Q: What does PBEsol give for WSi₂ (C11b), (103)[010] symmetric tilt GB, Si on W site (antisite areal density 1/1.00 nm⁻²) (remark: not checked against measurements)?
A: The Rice-Wang change in work of separation per antisite atom, with the antisite atom at its most stable site on either fracture surface (negative = embrittling) is -2.94 eV.

Q: What does r2SCAN give for theta-phase CuAl₂, (101)[010] symmetric tilt GB, Cu on Al site (antisite areal density 1/0.92 nm⁻²) (remark: not checked against measurements; a lower structure of the clean boundary exists)?
A: The antisite-induced change in the ideal work of separation, per antisite atom, in the Rice-Wang model (negative if cohesion is weakened), without migration of the antisite atom to another surface site is 0.58 eV, the change in the work of separation per area (antisite atom left where the cleavage finds it) is 0.10 J/m² and the free-surface segregation energy from a substitutional site in bulk CuAl2 (negative if bound) (antisite atom left where the cleavage finds it) is 0.04 eV.

Task: estimate the PBEsol result for Al substituting for Cu at the metastable form of the coincidence interface of Al-terminated θ-CuAl2(001) with Ta-terminated WC-type TaN(0001) (interface supercell with 3:15 surface cells, twist 15°, TaN strain components 0.1% and -3.7%, 1 antisite atom per 1.08 nm²) (remark: the same calculation in r2SCAN missed its lab check; an idealized interface, with no sites tried inside the TaN; the clean interface may be only metastable; the fracture surfaces are metastable; a lower, rearranged form on a fracture surface isn't counted; the conductor would break within itself first).
Answer: per-antisite change in the ideal work of separation (Rice–Wang), CuAl₂ fracture surface, negative if embrittling 0.45 eV

Q: What does PBEsol give for Ti on the Si site at the (131) twin boundary in C54 TiSi₂ (one antisite atom per 0.73 nm², with a the shortest axis and c the longest) (remark: not checked against measurements)?
A: The Rice-Wang change in work of separation per antisite atom, with the antisite atom at its most stable site on either fracture surface (negative = embrittling) is 0.01 eV.

Task: estimate the r2SCAN result for Al-site Ru at the [11̄0] symmetric tilt Σ3 (112) grain boundary in CsCl-type RuAl (antisite areal density 1/0.87 nm⁻²) (remark: not checked against measurements; the host has moments that may be an artifact).
Answer: antisite-induced change in the ideal work of separation, per antisite atom, in the Rice-Wang model (negative if cohesion is weakened), without migration of the antisite atom to another surface site 0.91 eV, change in the work of separation per area (antisite atom left where the cleavage finds it) 0.17 J/m² and free-surface segregation energy from a substitutional site in bulk RuAl (negative if bound) (antisite atom left where the cleavage finds it) -0.08 eV

Q: What does RPBE give for Si substituting for Mo at the coincidence interface of tetragonal MoSi2(110) with bcc Ta(110) (one antisite atom per 1.06 nm², matched at 3:7 surface cells, rotated by 24.7°, Ta strained by 1.4% and -3.1%) (remark: the same calculation in r2SCAN missed its lab check; an idealized interface, with no sites tried inside the Ta; the conductor would break within itself first)?
A: The per-antisite change in the ideal work of separation (Rice–Wang), MoSi₂ fracture surface, negative if embrittling is -1.31 eV.

Task: estimate the RPBE result for Co substituting for Si at the coincidence interface of B20 CoSi(001) with Ti-terminated TiN(111) (one antisite atom per 1.15 nm², matched at 6:15 surface cells, rotated by 0°, TiN strained by 1.5% and -2.4%) (remark: the same calculation in r2SCAN missed its lab check; an idealized interface, with no sites tried inside the TiN; the interface was relaxed in a higher electronic state; the conductor would break within itself first).
Answer: per-antisite change in the ideal work of separation (Rice–Wang), TiN fracture surface, negative if embrittling 1.65 eV

Task: estimate the PBEsol result for Ni substituting for Si at the coincidence interface of Pnma NiSi(010) with Ta-terminated WC-type TaN(0001) (interface supercell with 5:19 surface cells, twist 7.4°, TaN strain components 3.5% and -3%, 1 antisite atom per 1.42 nm²) (remark: the same calculation in r2SCAN missed its lab check; an idealized interface, with no sites tried inside the TaN; the conductor would break within itself first).
Answer: per-antisite change in the ideal work of separation (Rice–Wang), TaN fracture surface, negative if embrittling 0.96 eV

Q: What does r2SCAN give for Al-for-Sc substitution at the CSL interface of Al₃Sc(111) and N-terminated TiN(111) (interface supercell with 1:4 surface cells, twist 0°, TiN strain components -3.4% and -3.4%, 1 antisite atom per 0.87 nm²) (remark: this method missed its lab check; an idealized interface, with no sites tried inside the TiN; may not be fully relaxed; the conductor would break within itself first)?
A: The per-antisite change in the ideal work of separation (Rice–Wang), TiN fracture surface, negative if embrittling is -1.38 eV and the change in the work of separation per unit area, antisite atom on the TiN fracture surface is -0.25 J/m².

Q: What does PBEsol give for Si substituting for Mo at the (211) twin boundary in C11b MoSi2 (one antisite atom per 0.85 nm²) (remark: not checked against measurements)?
A: The Rice-Wang change in work of separation per antisite atom, with the antisite atom at its most stable site on either fracture surface (negative = embrittling) is -2.18 eV.

Task: estimate the RPBE result for Mo substituting for Si at the coincidence interface of tetragonal MoSi2(110) with Ti(0001) (one antisite atom per 0.71 nm², matched at 4:9 surface cells, rotated by 0.1°, Ti strained by 2.8% and 2.5%) (remark: the same calculation in r2SCAN missed its lab check; an idealized interface, with no sites tried inside the Ti; a lower, rearranged form isn't counted; the conductor would break within itself first).
Answer: Rice-Wang change in the work of separation per antisite atom, antisite on the Ti fracture surface (negative if embrittling) 1.42 eV

Task: estimate the PBEsol result for the Ni_Si substitution at the CSL Σ5 (310)[001] symmetric tilt boundary in CaF2-structured NiSi₂ (antisite areal density 1/0.92 nm⁻²) (remark: not checked against measurements; the fracture surfaces are metastable; the cut leaves faces that lie above the crystal's plain ones).
Answer: Rice-Wang change in work of separation per antisite atom, with the antisite atom at its most stable site on either fracture surface (negative = embrittling) -0.15 eV

Q: What does rev-vdW-DF2 give for Si substituting for Mo at the coincidence interface of tetragonal MoSi2(110) with two sheets of graphene (antisite coverage 1 atom per 0.71 nm², 4 surface cells matched to 13, twisted by 13.9°, graphene lattice strained 2.1% and 1.8%) (remark: the same calculation in r2SCAN missed its lab check; an idealized interface, with no sites tried inside the graphene)?
A: The per-antisite change in the ideal work of separation (Rice–Wang), MoSi₂ fracture surface, negative if embrittling is -0.12 eV.

Q: What does PBEsol give for Co substituting for Si at the coincidence interface of B20 CoSi(001) with bcc Ta(110) (one antisite atom per 1.15 nm², matched at 6:15 surface cells, rotated by 1°, Ta strained by 2.7% and -3.2%) (remark: the same calculation in r2SCAN missed its lab check; an idealized interface, with no sites tried inside the Ta; a lower structure may exist; the interface was relaxed in a higher electronic state; the conductor would break within itself first)?
A: The Rice-Wang change in the work of separation per antisite atom, antisite on the Ta fracture surface (negative if embrittling) is 2.11 eV.

Q: What does r2SCAN give for Si substituting for Co at the coincidence interface of Si-terminated CoSi2(111) with Ti(0001) (one antisite atom per 0.86 nm², matched at 7:12 surface cells, rotated by 10.9°, Ti strained by -2.2% and -2.2%) (remark: this method missed its lab check; an idealized interface, with no sites tried inside the Ti; the partner has distorted; the fracture surfaces are metastable; the host has moments that may be an artifact; the interface was relaxed in a higher electronic state; the conductor would break within itself first)?
A: The Rice-Wang change in the work of separation per antisite atom, antisite on the Ti fracture surface (negative if embrittling) is -2.32 eV and the change in the work of separation per area (antisite atom on the Ti fracture surface) is -0.43 J/m².

Task: estimate the r2SCAN result for Si substituting for Mo at the metastable form of the coincidence interface of tetragonal MoSi2(110) with O-terminated α-quartz SiO2(0001) (one antisite atom per 1.59 nm², matched at 9:7 surface cells, rotated by 19°, SiO2 strained by 4.4% and 4%) (remark: this method missed its lab check; an idealized interface, with no sites tried inside the SiO2; the partner has distorted; the clean interface may be only metastable; the host has moments that may be an artifact; the conductor would break within itself first; the fracture surfaces are metastable; the bare oxygen-rich face may have a lower form).
Answer: per-antisite change in the ideal work of separation (Rice–Wang), MoSi₂ fracture surface, negative if embrittling -0.27 eV and change in the work of separation per unit area, antisite atom on the MoSi₂ fracture surface -0.03 J/m²